Within HSE12s, rhombohedral LaCuGa₂ (R3̄m, rhombohedral) (in the unit cell of LaAuGa₂) is found to have a density of electronic states g(E) within roughly 0.2 eV on either side of the Fermi level of 0.394 states/eV per atom and a mean carrier speed at the Fermi energy of 6.175 10⁵ m/s.

orthorhombic CaAg₃Ga₂ (Cmmm, orthorhombic) ((001) in-plane biaxial strain of +1%) was studied in r²SCAN, where its density of electronic states g(E) within roughly 0.2 eV on either side of the Fermi level equals 0.333 states/eV per atom, its strain energy equals 1.556 meV per atom and its half-trace of the in-plane stress tensor (compression negative) equals 1.241 GPa.

ZrGaAl2 (I4/mmm) was studied in HSE, where its density of electronic states g(E) within roughly 0.2 eV on either side of the Fermi level equals 0.257 states/eV per atom and its mean carrier speed at the Fermi energy equals 8.062 10⁵ m/s.

monoclinic Sn₃SiGe₄ (Cm, monoclinic) (uniaxial [001] strain of +3%) was studied in GFN1-xTB (tight binding), where its atomic volume equals 27.1 Å^3/atom.

ZrPd2 (I4/mmm) (on the lattice of TiPd2) was studied in MACE-MPA-0 (machine-learned potential), where its lowest zone-center optical phonon frequency (negative if imaginary) equals 164.5 cm-1.

rhombohedral Ta₅W₂ (R3̄m, rhombohedral) was studied in GGA-PBEsol (remark: without LO-TO splitting), where its top zone-centre optical mode equals 186 cm-1.

NbWGe2Si2 (C2/m) was studied in r²SCAN, where its avg. NN distance at the Nb site (10 neighbors) equals 2.700 Å.

rhombohedral RbLuIn₂I₆ (R3, rhombohedral) was studied in MACE-MPA-0 (machine-learned potential), where its atomic volume equals 50.1 Å^3/atom.

In the lab, VCl3 (R-3) shows a formation enthalpy of -143 kcal/mol (298 K). Within PET-OMat-S (machine-learned potential), rhombohedral VCl₃ (R3̄c, rhombohedral) is found to have a formation energy from the elements of -1.36 eV per atom.

Within r²SCAN, YIn2ScN4 (Pm) (on the lattice of YIn2GaN4) (remark: without LO-TO splitting) is found to have a top zone-centre optical mode of 666 cm-1.

tetragonal In₂SnS (I4̄2d, tetragonal) (+2.25% axial strain along [110] at fixed cross-section) was studied in r²SCAN (remark: without LO-TO splitting), where its top zone-centre optical mode equals 216 cm-1.

Within GGA-PBEsol, Mg2Ge3O8 (C2/m) is found to have a Θ_D (elastic) of 519.9 K.

monoclinic RbCsAg₃AuAs₂ (Cm, monoclinic) was studied in HSE, where its calculated E_gap equals 1.32 eV.

Within DFT-LDA, rhombohedral BaBi₂S₄ (R3̄m, rhombohedral) (in the unit cell of SrBi₂S₄) is found to have a lowest zone-center optical phonon frequency (negative if imaginary) of 40.37 cm-1.

Within HSE, monoclinic GdSiO (C2/m, monoclinic) (+2% axial strain along [112̄0] at fixed cross-section) is found to have a magnetic moment of 0.00 μB/atom.

Within PET-MAD-S 1.6 (machine-learned potential), orthorhombic LaAgCuZn₃ (Amm2, orthorhombic) is found to have an atomic volume of 17.8 Å^3/atom.